Calculated properties

Task: estimate the r2SCAN meta-GGA result for monoclinic CdLa2Si2Zn (space group Pc) (2 + 2 superlattice).
Answer: average distance from Zn to its 3 nearest neighbors 2.439 angstrom and average distance from Cd to its 3 nearest neighbors 2.592 angstrom